Computed values

When the reaction O-H* + Ru(tmm)(CO)3 → O-Ru(CO)3(tmm·H)* (Ru(tmm)(CO)3 = tricarbonyl(trimethylenemethane)ruthenium) at a full inhibitor layer of butylphosphonic acid (bound by BuPO3H2 + OH* → PC4H10O3* + H2O; 0.7 per nm²) on methylated a-SiO2 slab modeling SiOCH, bearing 2.8 Si-CH3 groups and 1.4 OH groups per nm² (at a gas pressure of 10 Pa, in a 1.45 nm² simulation cell) is calculated with transition-state theory on rev-vdW-DF2//r2SCAN+rVV10 (remark: not checked against measurements; one patch of a glass that a learned potential made; the product can fall back, so it assumes a further step that takes 1 s; the slab may have a lower form; with estimated vibrations), the log₁₀ of the net reaction rate per surface site (s⁻¹) at 150 °C, side reactions ignored is -14.8, the log₁₀ of the net reaction rate per surface site (s⁻¹) at 250 °C, side reactions ignored is -14.6 and the log₁₀ of the net reaction rate per surface site (s⁻¹) at 350 °C, side reactions ignored is -14.5.
When an ordered alloy with aluminum at a site fraction x = 1/4 on the gallium sublattice of GaAs [F-43m] (electrically neutral P-43m cell of Ga3AlAs4, shear loading along [11-2] on (111), fully relaxed apart from the imposed shear) is calculated with DFT-r2SCAN, the strain perpendicular to the slip plane at a shear strain of 42% is -1.9 %, the strain perpendicular to the slip plane at a shear strain of 45.5% is -2.3 % and the strain perpendicular to the slip plane at a shear strain of 49% is -2.7 %.
When clean Si-Co-Si trilayer-terminated CoSi2(111) with adsorbed CF (non-dissociative adsorption, θ = 0.91 nm⁻²) is calculated with rev-vdW-DF2 (remark: not checked against measurements; at best metastable, as a reacted form is lower in r2SCAN+rVV10; a bond of the surface opens), the E_ads (negative for stable adsorption) is -4.18 eV.
We ran RPBE//r2SCAN+rVV10 on the reaction SiH2Cl2(g) → SiH2Cl* + Cl* (dissociative adsorption; SiH2Cl goes to the Si atom and Cl to the Ge atom) at neighbouring atoms of two dimers in one row (bare Si and bare Ge) on H/Si(001)-(2×1), H-covered everywhere but the reaction site (surface supercell of 2.36 nm²) (remark: r2SCAN+rVV10 missed its lab check on barriers) and found that its Ea from the adsorbed state is 0.12 eV, its relative energy of the transition state (zero = separated reactants) is 0.36 eV, its reverse activation barrier Ea(rev) is 1.64 eV and its effective energy barrier (largest climb from any state to any later state on the path) is 0.36 eV.
When SiH2Cl2 + H2O2 → SiH2ClOOH + HCl (gas-phase protonolysis) is calculated with ωB97M-V//ωB97X-D3(BJ), the κ_Eck at 100 °C for the highest-lying TS is 1.1, the κ_Eck at 200 °C for the highest-lying TS is 1.1, the κ_Eck at 300 °C for the highest-lying TS is 1 and the κ_Eck at 400 °C for the highest-lying TS is 1.
We ran r2SCAN+rVV10 on H2O adsorbed on fluorinated bixbyite Y2O3(111), with 3.1 bridging F per nm² (coverage 0.52 per nm², intact) and found that its net QTAIM charge of the adsorbate is 0.00 e and its vacuum energy level shift on adsorption is -0.08 eV.
We ran LAK on r2SCAN geometries on an O atom (bonded to 1 In and 3 Zn; 3.58 Å from the defect) at interstitial H (charge +1; as a hydroxyl; nearest metals Zn at 2.4 Å, Zn at 2.4 Å, Zn at 2.4 Å, In at 2.5 Å and In at 2.7 Å) in indium zinc oxide (amorphous, 1 In per 3 Zn) (remark: such values missed their lab check; a learned potential made the glass; the sign means little, as η is near 1) and found that its electric quadrupole coupling constant C_Q of the O-17 nucleus is -2.23 MHz.
When a Si(110) slab [Fd-3m] (Si atom 1.28 Å beneath the outermost atom on one side of a slab with a stepped cut, thickness 19.2 Å, in-plane cell 7.69 Å × 10.88 Å) is calculated with DFT-r2SCAN, the Bader charge is 0.03 e and the shortest Si-Si interatomic distance is 2.442 angstrom.
We ran scalar-relativistic MP2 on an isolated pair of neutral Mo atoms (lowest electronic state found, relative to the separate atoms) (remark: not checked against measurements) and found that its interatomic potential at 0.45 Å is 3565.0 eV, its interatomic potential at 0.5 Å is 2564.7 eV, its interatomic potential at 0.6 Å is 1443.0 eV, its interatomic potential at 0.7 Å is 861.6 eV, its interatomic potential at 0.8 Å is 515.4 eV and its interatomic potential at 0.9 Å is 302.0 eV.
We ran transition-state theory on optB88-vdW//r2SCAN+rVV10 on (cyclopentadienyl)tris(dimethylamido)hafnium adsorbed on a full inhibitor layer of hexanethiol (bound by HexSH + OH* → C6H13S* + H2O; 4.2 per nm²) on amorphous HfO2 with 6.7×10¹⁴ OH/cm² (at a gas pressure of 10 Pa, in a 1.19 nm² simulation cell) (remark: not checked against measurements; one patch of a glass that a learned potential made; with estimated vibrations) and found that its log10 of the equilibrium fractional coverage by the intact molecule at 250 °C, ignoring reactions is -6.8.
We ran r2SCAN on r2SCAN+rVV10 geometries on a Zn atom (in C2H5Zn; bonded to C, and to 2 O of the surface) of the adsorbed product of the step O-H* + ZnEt2 → O-ZnEt* + C2H6 on a-InGaZnO4 with OH coverage of 6.9 nm⁻² (coverage 0.86 × 10¹⁴ cm⁻²) (remark: one small patch, and a learned potential made the glass; the surface is metastable, as it has a lower form; the product may have lower forms) and found that its ground-state Bader charge of Zn is 0.99 e, its Bader charge on core-ionised Zn, counting the hole's positive charge is 1.54 e and its increase in the adsorbate's Bader electron population with the core hole (an overestimate of the charge transfer) is 0.23.
We ran ωB97X-D3(BJ) on gaseous ZrBr2⁺ (doublet, cation of: zirconium dibromide) and found that its ω_1 (harmonic, 3 modes in ascending order) is 66 1/cm, its ω_2 (harmonic, 3 modes in ascending order) is 328 1/cm and its ω_3 (harmonic, 3 modes in ascending order) is 364 1/cm.
When the reaction Rh(MeCp)(chd)* + O* → Rh(chd)* + cyclo[C(CH3)(O)CHCHCHCH]* on Rh(211) (chd: 1,3-cyclohexadiene) is calculated with rev-vdW-DF2 (remark: this method missed its lab check; the barrier may be too low, as DFT didn't follow the whole path; only an estimate, as no saddle converged), the transition-state energy relative to the separately adsorbed reactants is 1.16 eV.
We ran CCSD(T)//ωB97X-D3(BJ) on the gas-phase dissociative ionization e⁻ + HOF → OF + H⁺ + 2 e⁻ (remark: not checked against measurements) and found that its 0 K thermochemical limit for the reaction is 17.82 eV.
When w-AlN:Er with Er at 16.7% of cation sites (zero pressure, one Al40Er8N48 SQS) is calculated with DFT-r2SCAN (remark: the same calculation in r2SCAN+rVV10 missed its lab check), the kt^2 is 9.6 %.
We ran HISS + transition-state theory with a kT/h prefactor on a-Al2O3/a-InGaZnO4 interface with a nearby oxygen vacancy (2.0 Å into the amorphous Al2O3 from interface 2, total charge +1, reaction: H in the O vacancy → the vacancy + H on a nearby anion) (remark: one path at one site in one model; an end point may not be fully relaxed; not checked against measurements) and found that its log₁₀ of the forward reaction rate (s⁻¹) including zero-point energy at 125 °C is -23.7, its log₁₀ of the forward reaction rate (s⁻¹) including zero-point energy at 400 °C is -8.5, its log10 of the reverse-reaction rate per second with zero-point vibrational energy correction, 125 °C is 6.9 and its log10 of the reverse-reaction rate per second with zero-point vibrational energy correction, 400 °C is 9.6.
When the aqueous cleavage of the Si-N bond of SiF3-N(SiH3)2 (a cluster model of silicon nitride) by water (helped by NH4⁺) (microsolvated by 3 extra waters, 1 mol/L etchant, associative route) is calculated with PBE0-D3(BJ)/SMD//B3LYP-D4 (remark: this method missed its lab check; ωB97M-V's Si-N barriers are far below those from measured etch rates), the Gibbs free energy of activation ΔG‡ at 25 °C for the greatest climb from the reactants or any previously reached minimum is 43.8 kJ mol⁻¹ and the log10 k (Eyring, per bond, k in s⁻¹, 25 °C, 1 M etchant) is 5.1.
We ran RPBE//rev-vdW-DF2 on a Ti5Si3(10-10) slab [P63/mcm] (outer planes as cut: Ti2Si2/Ti2/Ti2/Si2 at depths of 0.0/1.6/2.2/2.5 Å) (remark: not checked against measurements) and found that its surface energy per unit area (at mid-range chemical potentials) is 2.00 J/m2.
When a Ga atom (bonded to 4 O; 2.46 Å from the defect) at interstitial H (charge -1; as a hydroxyl; nearest metals Ga at 2.5 Å, In at 2.7 Å, In at 3.0 Å, In at 3.0 Å and In at 3.3 Å) in amorphous In-Ga-Zn oxide (In:Ga:Zn = 3:1:1) is calculated with DFT-r2SCAN (remark: such values missed their lab check; a learned potential made the glass; it may ionize in a larger cell; metals trap two of the electrons, and in HSE06 such forms are almost never as stable as charge +1; includes a lasting rearrangement of the glass), the ⁷¹Ga quadrupolar coupling constant C_Q is 10.1 MHz and the ηQ is 0.66.
We ran r2SCAN+rVV10 on the reaction Ru(tmm)(CO)3 → Ru(CO)3* + tmm* (Ru(tmm)(CO)3 = tricarbonyl(trimethylenemethane)ruthenium) at a full inhibitor layer of 2,2,6,6-tetramethyl-3,5-heptanedione (enol) (bound by Hthd → C11H19O2* + ½ H2; 1.3 per nm²) on bare Cu(111) slab (supercell area of 1.48 nm²) (remark: not checked against measurements; the inhibitors move aside, over an unknown barrier) and found that its reaction energy before product desorption, relative to the separated reactants is -1.38 eV.
We ran DFT-r2SCAN on a stack of orthorhombic Hf0.5Zr0.5O2 between TiN(111) electrodes with 5.6 more O per nm² (interface 2) (remark: one small model of the interface) and found that its N(Ti–O)/A across the electrode/oxide interface is 37.0 per nm² and its mean length of Ti-O bonds joining the electrode to the oxide is 2.18 angstrom.
When Fe on Al's site in α-Al2O3 [R-3c] (charge -1, spin 2, about C1 symmetry, nucleus: Al with 6 O at 1.86 to 1.99 Å, 3.44 Å from the atom with the most spin) is calculated with r2SCAN on HSE06 geometries, the aluminum-27 nuclear quadrupole coupling eQV_zz/h is -4.86 MHz and the ∫(ρ↑ − ρ↓) dV over the atom's Voronoi cell is 0.003 electrons.
We ran DFT-PBEsol on a Hf-for-Ni substitution (HfNi) in CsCl-type NiAl (remark: not checked against measurements) and found that its relaxation volume is 15.6 Å³, its biaxial strain coefficient of the formation energy, (001) plane, tensile strain positive is -117 meV/% and its dE_f/dε (uniaxial stress ∥ [100], tensile ε > 0) is -35 meV/%.
We ran scalar-relativistic LDA on an isolated neutral F–V atom pair (lowest-lying state found, measured from the free-atom dissociation limit) (remark: not checked against measurements) and found that its interatomic potential at 0.125 Å is 10235.9 eV, its interatomic potential at 0.15 Å is 7455.1 eV, its interatomic potential at 0.2 Å is 4276.0 eV, its interatomic potential at 0.25 Å is 2651.3 eV, its interatomic potential at 0.3 Å is 1758.5 eV and its interatomic potential at 0.35 Å is 1232.7 eV.
We ran LC-ωPBE on a near-interface Ge dangling bond backed by three Ge, SiO2 on Ge(001) (0.7 Å into the Ge from interface 1, total charge 0, reaction: Ge• + HF → Ge-F + H) (remark: one path at one site in one model; the released atom ends up bonded, not free; an end point may not be fully relaxed; not checked against measurements) and found that its Ea (forward) is 1.90 eV, its backward barrier is 1.50 eV and its EFS − EIS is 0.40 eV.
When wurtzite Al0.75Sc0.25N with B on 8.33% of the cation sites ((0001) film at -2% biaxial strain, one quasi-random Al32Sc12B4N48 cell) is calculated with DFT-PBEsol (remark: not checked against measurements), the vL along c at constant D is 9.40 km/s.
We ran DFT-r2SCAN on an O atom (neighbours Ga at 1.90 Å (which has 3 O), Zn at 1.99 Å (4 O), Zn at 2.04 Å (4 O), Zn at 2.13 Å (4 O); 3.44 Å from the defect) at an O vacancy (charge +1; the missing O was bonded to 1 Ga and 3 Zn; nearest metals Ga at 1.9 Å, Zn at 2.5 Å, Zn at 2.6 Å, Zn at 2.7 Å and Ga at 3.6 Å) in gallium zinc oxide (amorphous, 1 Ga per 1 Zn) (remark: a learned potential made the glass; this form is never the stable one in HSE06) and found that its integrated s spin density within the atom's PAW sphere is 0.008 electrons and its p contribution to the atom's net spin in its projector augmented-wave (PAW) sphere is 0.063 electrons.
When Ir(111) with an adlayer of B atoms (A = 1.03 nm²) is calculated with RPBE//rev-vdW-DF2, the mean formation energy per adsorbate at 1.0 per nm², against BH3(g) and H2(g) is -1.15 eV, the mean formation energy per adsorbate at 3.9 per nm², against BH3(g) and H2(g) is -1.07 eV, the mean formation energy per adsorbate at 7.8 per nm², against BH3(g) and H2(g) is -1.00 eV, the mean formation energy per adsorbate at 9.7 per nm², against BH3(g) and H2(g) is -0.98 eV, the mean formation energy per adsorbate at 11.6 per nm², against BH3(g) and H2(g) is -0.99 eV and the mean formation energy per adsorbate at 23.3 per nm², against BH3(g) and H2(g) is -0.89 eV.
We ran r2SCAN on r2SCAN+rVV10 geometries on a C atom (bonded to 3 H and N; C-N 1.42 Å; one of 2 alike) of intact adsorbed HfCp(NMe2)3 on Ru(0001) slab with an ordered (2×2) overlayer of O adatoms in threefold hcp positions (¼ monolayer) (coverage 0.99 × 10¹⁴ cm⁻²) and found that its ground-state Bader charge of C is 0.38 e, its Bader charge on core-ionised C, counting the hole's positive charge is -0.73 e and its increase in the adsorbate's Bader electron population with the core hole (an overestimate of the charge transfer) is 0.54.
When the gas-phase dissociation Mo(NtBu)2(NMe2)2 → Mo(NtBu)(NMe2)2 + NtBu is calculated with PBE0-D3(BJ)//ωB97X-D3(BJ) (remark: not checked against measurements; a ground state's spin is unsure), the dissociation energy at 0 K is 4.89 eV.
When aluminum and yttrium co-doped monoclinic Hf0.5Zr0.5O2 (P21/c) on 6.25% and 6.25% of cation sites respectively, with 3.12% of O sites vacant for charge compensation (zero pressure, one Hf14Zr14Al2Y2O62 SQS) is calculated with DFT (LDA) (remark: not checked against measurements), the energy above the polar orthorhombic phase (Pca2_1) is -32.8 meV per formula unit.
We ran r2SCAN+rVV10 on tetragonal P42/nmc ZrO2 with Al substituting 3.12% of the cation sites and F substituting 1.56% of the anion sites (zero pressure, one Zr31AlO63F SQS) and found that its effective coordination number of aluminum is 4.6, its average length of bonds to Al is 1.848 angstrom, its effective coordination number of zirconium is 6.6, its average length of bonds to Zr is 2.150 angstrom, its effective coordination number of oxygen is 3.2 and its average length of bonds to O is 2.137 angstrom.